Crystal  Case  Theory  Remark  Result
amorphous phase of In-Ga-Zn-O with 1:1:4 cation stoichiometry  In atom (bonded to 5 O; 3.83 Å from the defect) at an O vacancy with one H 3.6 Å away (charge -1; as H on metal; the missing O was bonded to 2 In and 2 Zn; the metals nearest to the vacant site are In at 1.8 Å, In at 2.1 Å, Zn at 2.3 Å, Zn at 2.4 Å and In at 3.5 Å)  HSE06 on r²SCAN geometries  such values missed their lab check, which had only other elements; a learned potential made the glass; it may ionize in a larger cell; metals trap two of the electrons, and in HSE06 such forms are almost never as stable as charge +1  C_Q (e²qQ/h) of ¹¹⁵In -213 MHz
ring fragment cyclo[C(CHCH2)CHCHCHCH] on Ni/Si-terminated NiSi(010), axes b < a < c  -  optB88-vdW//rev-vdW-DF2  the same calculation in rev-vdW-DF2 missed its lab check  formation energy relative to CH4(g) and H2(g) 5.65 eV